Simulation summary

Formula	Space group	System	Theory	Result
PbZrF6 (lead hexafluorozirconate)	-	thin film exposing the (110) face, thickness ≈ 9 Å	PBEsol	theoretical band gap 5.3 eV
AuBiCaSe3	P21/m, No. 11	(010) surface, slab thickness = 8.1 Å	PBEsol	surface energy γ 0.5 J/m^2